First-principles data

[r2SCAN ΔSCF on r2SCAN+rVV10 geometries] bare Ru(0001) slab, Cl atom (bonded to 3 Ru of the surface; one of 3 alike) of reacted PCl3 (split into P (on Ru) and 3 × Cl (on Ru)), coverage 0.99 per nm² (remark: not checked against measurements; other products may be lower): core-level Cl 2p3/2 binding-energy shift (relative to Cl bonded to P in gaseous PCl3, after adding the adsorbate-free surface's work function) = -2.55 eV, initial-state part of the Cl 2p3/2 shift (relative to Cl bonded to P in gaseous PCl3, after adding the adsorbate-free surface's work function) = 0.53 eV, final-state (screening) part of the Cl 2p3/2 shift (relative to Cl bonded to P in gaseous PCl3, after adding the adsorbate-free surface's work function) = -3.08 eV
[r2SCAN ΔSCF on r2SCAN+rVV10 geometries] Ir(111)-(2×2) with 0.25 ML of O in fcc sites, Cl atom (bonded to Ir of the surface) of reacted TaCl5 (split into Cl4Ta (on Ir and O) and Cl (on Ir)), coverage 0.98 per nm² (remark: not checked against measurements; other products may be lower): core-level Cl 2p3/2 binding-energy shift (relative to Cl bonded to Ta in gaseous TaCl5, the mean over its unlike such atoms, after adding the adsorbate-free surface's work function) = -3.49 eV, initial-state part of the Cl 2p3/2 shift (relative to Cl bonded to Ta in gaseous TaCl5, the mean over its unlike such atoms, after adding the adsorbate-free surface's work function) = -0.80 eV, final-state (screening) part of the Cl 2p3/2 shift (relative to Cl bonded to Ta in gaseous TaCl5, the mean over its unlike such atoms, after adding the adsorbate-free surface's work function) = -2.69 eV
[r2SCAN ΔSCF on r2SCAN+rVV10 geometries] α-cristobalite SiO2(101) surface with 4.9 single silanol groups per nm², Cl atom (bonded to B) of intact adsorbed BCl3, coverage 0.61 per nm² (remark: not checked against measurements): core-level Cl 2p3/2 binding-energy shift (relative to Cl bonded to B in gaseous BCl3) = -2.08 eV, initial-state part of the Cl 2p3/2 shift (relative to Cl bonded to B in gaseous BCl3) = -1.38 eV, final-state (screening) part of the Cl 2p3/2 shift (relative to Cl bonded to B in gaseous BCl3) = -0.70 eV
[HSE06 ΔSCF on r2SCAN+rVV10 geometries] pristine (-111) facet of m-ZrO2, Cl atom (in AlCl2; bonded to Al) of reacted AlCl3 (split into AlCl2 (on O and Zr) and Cl (on Zr)), coverage 0.75 per nm² (remark: not checked against measurements; other products may be lower): core-level Cl 2p3/2 binding-energy shift (relative to Cl bonded to Al in gaseous AlCl3) = -2.62 eV
[HSE06 ΔSCF on r2SCAN+rVV10 geometries] hydroxylated monoclinic HfO2(-111) surface (2.3 terminal OH/nm², 2.3 bridging OH/nm²), Cl atom (in Cl4Ta; bonded to Ta, and to Hf of the surface; Cl-Ta 2.49 Å, Cl-surface Hf 2.59 Å) of the adsorbed product of the step O-H* + TaCl5 → O-TaCl4* + HCl, coverage 0.76 per nm² (remark: not checked against measurements; the product may have lower forms): core-level Cl 2p3/2 binding-energy shift (relative to Cl bonded to Ta in gaseous TaCl5, the mean over its unlike such atoms) = -1.85 eV
[r2SCAN ΔSCF on r2SCAN+rVV10 geometries] bare CoSi2(111), ending in a Si-Co-Si trilayer, Cl atom (in Cl2In; bonded to In, and to Si of the surface) of reacted InCl3 (split into Cl2In (on Co and Si) and Cl (on Co and Si)), coverage 0.91 per nm² (remark: not checked against measurements; other products may be lower): core-level Cl 2p3/2 binding-energy shift (relative to Cl bonded to In in gaseous InCl3, after adding the adsorbate-free surface's work function) = -2.02 eV, initial-state part of the Cl 2p3/2 shift (relative to Cl bonded to In in gaseous InCl3, after adding the adsorbate-free surface's work function) = 0.58 eV, final-state (screening) part of the Cl 2p3/2 shift (relative to Cl bonded to In in gaseous InCl3, after adding the adsorbate-free surface's work function) = -2.60 eV
[RPBE ΔSCF on r2SCAN+rVV10 geometries] bare NiSi(010), in the setting Pnma, whose b is the shortest axis, Cl atom (bonded to W) of intact adsorbed WOCl4, coverage 0.89 per nm² (remark: not checked against measurements; the thin slab distorts; the surface is metastable, as it has a lower form; at best metastable, as a reacted form is lower; a charge-transfer final state, so the main line may lie higher): core-level Cl 2p3/2 binding-energy shift (relative to Cl bonded to W in gaseous WOCl4, after adding the adsorbate-free surface's work function) = -3.36 eV
[HSE06 ΔSCF on r2SCAN+rVV10 geometries] clean InP(110) surface, Cl atom (in Cl3Hf; bonded to Hf; Cl-Hf 2.34 Å; one of 2 alike) of the adsorbed product of the step HfCl4 → HfCl3* + Cl*, coverage 0.68 per nm² (remark: not checked against measurements; the product may have lower forms): core-level Cl 2p3/2 binding-energy shift (relative to Cl bonded to Hf in gaseous HfCl4) = -1.30 eV
[PBEsol ΔSCF on r2SCAN+rVV10 geometries] hydroxylated anatase TiO2(001), with 4.7 terminal OH per nm², Cl atom (in Cl3Ti; bonded to Ti, and to Ti of the surface) of the adsorbed product of the step O-H* + TiCl4 → O-TiCl3* + HCl, coverage 0.78 per nm² (remark: not checked against measurements; the real surface's full reconstruction is left out; the product may have lower forms): core-level Cl 2p3/2 binding-energy shift (relative to Cl bonded to Ti in gaseous TiCl4) = -1.87 eV
[r2SCAN ΔSCF on r2SCAN+rVV10 geometries] clean RuAl(110) surface, Cl atom (bonded to Al and 2 Ru of the surface) of reacted SiH3Cl (split into SiH (on Ru), 2 × H (on Ru) and Cl (on Al and Ru)), coverage 1.00 per nm² (remark: not checked against measurements; other products may be lower): core-level Cl 2p3/2 binding-energy shift (relative to Cl bonded to Si in gaseous SiH3Cl, after adding the adsorbate-free surface's work function) = -2.66 eV, initial-state part of the Cl 2p3/2 shift (relative to Cl bonded to Si in gaseous SiH3Cl, after adding the adsorbate-free surface's work function) = 0.90 eV, final-state (screening) part of the Cl 2p3/2 shift (relative to Cl bonded to Si in gaseous SiH3Cl, after adding the adsorbate-free surface's work function) = -3.56 eV
[PBEsol ΔSCF on r2SCAN+rVV10 geometries] hydroxylated α-Al2O3(0001) (15.3 bridging OH/nm²), Cl atom (bonded to Zr; accepting an H bond from O; one of 4 alike) of intact adsorbed ZrCl4, coverage 0.73 per nm² (remark: not checked against measurements): core-level Cl 2p3/2 binding-energy shift (relative to Cl bonded to Zr in gaseous ZrCl4) = -3.84 eV
[r2SCAN ΔSCF on r2SCAN+rVV10 geometries] bare W(110) slab, Cl atom (bonded to 3 W of the surface) of the adsorbed product of the step MoCl5 → MoCl4* + Cl*, coverage 0.88 per nm² (remark: not checked against measurements; the product may have lower forms): core-level Cl 2p3/2 binding-energy shift (relative to Cl bonded to H in gaseous HCl, after adding the adsorbate-free surface's work function) = -2.96 eV, initial-state part of the Cl 2p3/2 shift (relative to Cl bonded to H in gaseous HCl, after adding the adsorbate-free surface's work function) = 1.45 eV, final-state (screening) part of the Cl 2p3/2 shift (relative to Cl bonded to H in gaseous HCl, after adding the adsorbate-free surface's work function) = -4.41 eV
[r2SCAN ΔSCF on r2SCAN+rVV10 geometries] bare Si(100) in the p(2×2) buckled-dimer reconstruction, Cl atom (in ClMoO2; bonded to Mo) of the adsorbed product of the step MoO2Cl2 → MoO2Cl* + Cl*, coverage 0.85 per nm² (remark: not checked against measurements; the product may have lower forms; less sure, as electrons probably drifted into a level that the hole pulls down): core-level Cl 2p3/2 binding-energy shift (relative to Cl bonded to Mo in gaseous MoO2Cl2) = -2.62 eV, final-state (screening) part of the Cl 2p3/2 shift (relative to Cl bonded to Mo in gaseous MoO2Cl2) = -2.07 eV
[PBEsol ΔSCF on r2SCAN+rVV10 geometries] bare Mo(110), Cl atom (bonded to Si, and to Mo of the surface; one of 4 alike) of intact adsorbed Si2Cl6, coverage 0.89 per nm² (remark: not checked against measurements; at best metastable, as a reacted form is lower): core-level Cl 2p3/2 binding-energy shift (relative to Cl bonded to Si in gaseous Si2Cl6, after adding the adsorbate-free surface's work function) = -1.23 eV
[RPBE ΔSCF on r2SCAN+rVV10 geometries] bare Co(0001), Cl atom (bonded to Hf, and to 2 Co of the surface; one of 2 alike) of intact adsorbed HfCl4, coverage 1.19 per nm² (remark: not checked against measurements): core-level Cl 2p3/2 binding-energy shift (relative to Cl bonded to Hf in gaseous HfCl4, after adding the adsorbate-free surface's work function) = -2.32 eV
[RPBE ΔSCF on r2SCAN+rVV10 geometries] clean NiAl(110) surface, Cl atom (bonded to Al and 2 Ni of the surface) of reacted MoOCl4 (split into Cl3MoO (on Al and Ni) and Cl (on Al and Ni)), coverage 1.08 per nm² (remark: not checked against measurements; other products may be lower): core-level Cl 2p3/2 binding-energy shift (relative to Cl bonded to Mo in gaseous MoOCl4, after adding the adsorbate-free surface's work function) = -2.12 eV
[HSE06 ΔSCF on r2SCAN+rVV10 geometries] bare GaN(10-10), Cl atom (in Cl2MoO2; bonded to Mo) of reacted MoO2Cl2 (split into ClMoO2 (on Ga and N) and Cl (on Ga)), coverage 1.01 per nm² (remark: not checked against measurements; other products may be lower; less sure, as electrons probably drifted into a level that the hole pulls down): core-level Cl 2p3/2 binding-energy shift (relative to Cl bonded to Mo in gaseous MoO2Cl2) = -2.40 eV
[RPBE ΔSCF on r2SCAN+rVV10 geometries] bare Al(111) slab, Cl atom (bonded to Al of the surface) of the adsorbed product of the step MoO2Cl2 → MoO2Cl* + Cl*, coverage 0.91 per nm² (remark: not checked against measurements; not fully relaxed in its magnetic state; the product may have lower forms): core-level Cl 2p3/2 binding-energy shift (relative to Cl bonded to Mo in gaseous MoO2Cl2, after adding the adsorbate-free surface's work function) = -4.25 eV
[PBEsol ΔSCF on r2SCAN+rVV10 geometries] bare Rh(111) slab, Cl atom (bonded to Ta, and to 2 Rh of the surface; one of 2 alike) of intact adsorbed TaCl5, coverage 1.01 per nm² (remark: not checked against measurements): core-level Cl 2p3/2 binding-energy shift (relative to Cl bonded to Ta in gaseous TaCl5, 2.32 Å from its heavy neighbour, after adding the adsorbate-free surface's work function) = -1.48 eV
[r2SCAN ΔSCF on r2SCAN+rVV10 geometries] NH2/NH-terminated a-Si3N4 (4.3 NH2 nm⁻², 4.3 NH nm⁻²), Cl atom (no bond to the surface; accepting 3 H bonds from N) of reacted HCl (split into Cl (with no bond to the surface) and H (on N)), coverage 0.86 per nm² (remark: not checked against measurements; one small patch, and a learned potential made the glass; the surface is metastable, as it has a lower form; other products may be lower): core-level Cl 2p3/2 binding-energy shift (relative to Cl bonded to H in gaseous HCl) = -6.53 eV, initial-state part of the Cl 2p3/2 shift (relative to Cl bonded to H in gaseous HCl) = -4.03 eV, final-state (screening) part of the Cl 2p3/2 shift (relative to Cl bonded to H in gaseous HCl) = -2.50 eV